Calculated properties

formula & case & method & ground-state q$_{Bader}$(Cu) [e] \\
\hline
m-HfO$_{2}$ & interstitial Cu atom complexed with a substitutional Si impurity at the Hf site, charge +3, atom: Cu with 5 O at 1.82 to 2.35 Å, 1 Si at 2.55 Å and 1 Hf at 2.73 Å, part of the defect & r2SCAN meta-GGA & 1.18 \\